{"compound": "Cu₂NI", "space_group": "C2", "method": "PET-OMat-S (machine-learned potential)", "average volume per atom [Å³/atom]": 20.0}
{"compound": "HfMoN₂O₂", "space_group": "C2/m", "method": "PBEsol", "average volume per atom [Å³/atom]": 13.6}